Computed values

HfSn2S4Se2 (P-3m1); rev-vdW-DF2; volume: 23.8 Å³/atom
SrSn$_{3}$Ti$_{4}$O$_{12}$ (Amm2, orthorhombic); DFT (r2SCAN); lattice constant a: 7.630 Å; lattice constant b: 7.592 Å; lattice constant c: 9.210 Å; density: 5.149 g/cm³; mean distance to the nearest neighbour: 1.960 Å; shortest distance from Sn to its first shell of neighbours: 2.266 Å
L12 Pt3Ag (Pm-3m), -1% uniaxial strain along [110]; DFT (r2SCAN); mean Fermi velocity: 4.342 10⁵ m/s; energy relative to the unstrained cell: 0.920 meV/atom; uniaxial stress, positive in tension: -1.921 GPa
InPbSb (P6$_{3}$mc, hexagonal), +3% biaxial strain in the (0001) plane, other dimensions held; r2SCAN+rVV10; computed band gap: 0.00 eV
Ti$_{4}$CoRh (P4/mmm, tetragonal); DFT (r2SCAN); density of states within about 0.2 eV of the Fermi level: 0.625 states/eV per atom; shear modulus (Hill average): 81.00 GPa; Young's modulus (Hill average): 209.1 GPa; elastic constant C11: 287.6 GPa; elastic constant C12: 107.9 GPa; elastic constant C13: 117.8 GPa
C$_{3}$H$_{6}$N$_{8}$O$_{6}$ (P$\bar{1}$, triclinic), at 1 GPa; HSE06+D3(BJ); lowest optical phonon at the zone centre (negative if imaginary): 40.35 cm⁻¹
magnesium carbodiimide (R$\bar{3}$m, rhombohedral), -1% uniaxial strain along [0001]; evGW0@r2SCAN; computed band gap: 6.65 eV
BaPtCdGa2 (I-4m2); DFT (LDA); density of states within about 0.2 eV of the Fermi level: 0.655 states/eV per atom